- monoclinic Y4CoPd (001) (space group C2/c), 10.2 Å film: PBEsol density of states within about 0.2 eV of the Fermi level 1.189 states/eV per atom
- monoclinic Li2HgHF6 (100) (space group C2/m), 5.6 Å film: HSE06 density of states within about 0.2 eV of the Fermi level 0.331 states/eV per atom
- MgScGa (space group P-62m), (10-10) surface, 6.0 Å film: r2SCAN+D3(BJ)-ATM density of states within about 0.2 eV of the Fermi level 0.985 states/eV per atom
- rhombohedral V4Mo3 (0001) (space group R-3m), 12.4 Å film: rMS-RPBEl density of states within about 0.2 eV of the Fermi level 0.964 states/eV per atom
- orthorhombic Y6RuRh5 (010) (space group Cmmm), 21.5 Å film: HSE06 density of states within about 0.2 eV of the Fermi level 0.420 states/eV per atom
- hexagonal HfAuIn (11-20) (space group P-6m2), 9.3 Å film: BEEF-vdW (remark: doubtful) density of states within about 0.2 eV of the Fermi level 0.710 states/eV per atom
- NbRu5Al4 (space group P4/mmm): HSE06 density of states within about 0.2 eV of the Fermi level 0.418 states/eV per atom
- NbMo4Cr (space group P4/mmm): HSE06 density of states within about 0.2 eV of the Fermi level 0.501 states/eV per atom
- SrAu2AgGe, thin (010)-oriented layer, about 9 Å thick ({100} on the underlying tetragonal axes), with Si for the outermost Ge: HSE06 density of states within about 0.2 eV of the Fermi level 0.315 states/eV per atom
- orthorhombic Fe5PtPdNi3 (010) (space group Amm2), 3.6 Å film: HSE06 density of states within about 0.2 eV of the Fermi level 0.302 states/eV per atom, largest spin moment on one atom 3.424 μB
- gadolinium diboride (GdB2), thin (11-20)-oriented layer, about 8 Å thick, with Hf for the outermost Gd: HSE06 density of states within about 0.2 eV of the Fermi level 0.400 states/eV per atom, spin polarisation near the Fermi level -8.22 %, largest spin moment on one atom 7.092 μB
- rhombohedral Mg4Au3In (10-10) (space group R-3m), 5.4 Å film: r2SCAN (remark: doubtful: the cells may differ in a second way, such as a distortion that only some of them made, so their differences needn't come from the stated change) density of states within about 0.2 eV of the Fermi level 0.384 states/eV per atom
- tetragonal SrMg2Ag4 (100) (space group I4/mmm), 3.6 Å film: HSE06 (remark: doubtful) density of states within about 0.2 eV of the Fermi level 0.452 states/eV per atom
- Ti2TaBi (space group P4/mmm), (110) surface, 12.3 Å film: r2SCAN density of states within about 0.2 eV of the Fermi level 0.808 states/eV per atom
- monoclinic TaNb10 (001) (space group C2/m), 14.1 Å film: r2SCAN+SOC density of states within about 0.2 eV of the Fermi level 1.097 states/eV per atom
- Hf3Si2, (101) film, about 8 Å thick: HSE06 density of states within about 0.2 eV of the Fermi level 0.538 states/eV per atom
- LaPdGaAl2, thin (100)-oriented layer, about 9 Å thick ({100} on the underlying tetragonal axes), with In for the outermost Al: PBEsol density of states within about 0.2 eV of the Fermi level 0.724 states/eV per atom
- D019 Ni3Sn (0001), 4.2 Å film: PBEsol density of states within about 0.2 eV of the Fermi level 1.618 states/eV per atom
- tetragonal neptunium (Np) (space group P4/nmm): PBEsol density of states within about 0.2 eV of the Fermi level 2.077 states/eV per atom
- Mo2AlC (space group R3m), (11-20) surface, 9.0 Å film: r2SCAN density of states within about 0.2 eV of the Fermi level 0.708 states/eV per atom
- Pt7Ni2, (11-20) film, about 7 Å thick ({211} on the underlying cubic axes): LDA density of states within about 0.2 eV of the Fermi level 1.873 states/eV per atom, spin polarisation near the Fermi level -30.16 %, largest spin moment on one atom 0.820 μB
- orthorhombic Sr2Ni3 (100) (space group Immm), 6.3 Å film: HSE06 density of states within about 0.2 eV of the Fermi level 0.581 states/eV per atom
- Hf3S2SeTe3 (space group P31m), sheet, 1 layer: rVV10 density of states within about 0.2 eV of the Fermi level 0.229 states/eV per atom
- tetragonal FeIr2Rh (100) (space group I4/mmm), 7.6 Å film: r2SCAN+rVV10 density of states within about 0.2 eV of the Fermi level 0.948 states/eV per atom, spin polarisation near the Fermi level -9.89 %, largest spin moment on one atom 3.370 μB
- PtGaSi, thin (101)-oriented layer, about 10 Å thick (on the ordered crystal's own axes), with Al for the outermost Ga: PBEsol (remark: doubtful) density of states within about 0.2 eV of the Fermi level 0.464 states/eV per atom
- Cu3Au-type PtCu3 (111), 6.4 Å film: AM05 (remark: doubtful) density of states within about 0.2 eV of the Fermi level 0.319 states/eV per atom
- tetragonal Ba2Zn (space group I4/mmm): r2SCAN+SOC density of states within about 0.2 eV of the Fermi level 0.994 states/eV per atom, mean Fermi velocity 4.208 10⁵ m/s
- cubic NaRhF6 (001) (space group Fm-3m), 12.5 Å film: PBEsol density of states within about 0.2 eV of the Fermi level 0.948 states/eV per atom, spin polarisation near the Fermi level -99.99 %, largest spin moment on one atom 1.031 μB
- rhombohedral CoCuAl5 (space group R3m): vdW-DF-C09 density of states within about 0.2 eV of the Fermi level 0.437 states/eV per atom, spin polarisation near the Fermi level -10.34 %, largest spin moment on one atom 0.528 μB
- tetragonal BaPdSiGe2 (100) (space group I4mm), 9.0 Å film: v2-sregTM density of states within about 0.2 eV of the Fermi level 0.438 states/eV per atom
- tetragonal Mg2Hf2Ti (110) (space group I4/mmm), 8.5 Å film: r2SCAN density of states within about 0.2 eV of the Fermi level 0.951 states/eV per atom
- rhombohedral Hf6Zn7 (10-11) (space group R-3m), 8.8 Å film: vdW-DF2 density of states within about 0.2 eV of the Fermi level 0.955 states/eV per atom